Formula, System, Method, Substitution energy [eV]
half-Heusler TiPtGe, "Ti-site vanadium, site fraction 1/8", OFR2, 1.8